Computed values

Calculations on KTlAu$_2$I$_4$ (I222) (-1.2% biaxial strain in the (010) plane) with HSE06 yield a d$_{max}$ from Tl to its first coordination shell of 4.509 Å and a (010) out-of-plane strain of 1.045 %.
With rev-vdW-DF2, we obtain for Ce2GeCl2 (P-3m1) (at 8 GPa) an atomic volume of 23.6 A^3/atom.
With r2SCAN, we obtain for ZnCd$_4$S$_4$Se (P1) (-0.5% uniaxial strain along [010]) a strain energy per atom of 0.137 meV per atom and a stress along the uniaxial loading direction (positive for tension) of -0.270 GPa.
With PBEsol, we obtain for RaAs$_2$O$_6$ (P$\bar{3}$1m) a formation enthalpy of -1.84 eV per atom.
With EAM (force field), we obtain for ordered Ta$_3$W$_{0.5}$Mo$_{0.5}$ (I4/mmm) (+0.5% biaxial strain in the (110) plane) a strain energy per atom of 0.682 meV per atom and an average in-plane stress (tensile positive) of 1.250 GPa.
With r2SCAN, we obtain for MoCu2B4 (Immm) (+2.25% uniaxial strain along [010]) an atomic volume of 9.0 A^3/atom.
With r2SCAN+SOC, we obtain for AgSO4 (I-4) (remark: doubtful: a missing or small moment may come from starting with too little spin, or none) an electronic DOS in a window of about ±0.2 eV centered on the Fermi energy of 0.613 states/eV per atom.
With EAM (force field), we obtain for Fe$_2$PdNi$_6$ (C2/m) a polycrystalline shear modulus in the Voigt-Reuss-Hill approximation of 60.29 GPa, a Young's modulus (Voigt–Reuss–Hill average) of 160.1 GPa, a Poisson's ratio (Voigt–Reuss–Hill average) of 0.328, a longitudinal sound speed in the polycrystalline material of 5.086 km/s, a speed of sound (shear waves, polycrystal) of 2.573 km/s and a Debye temperature Θ$_D$ from the average sound velocity of 379.9 K.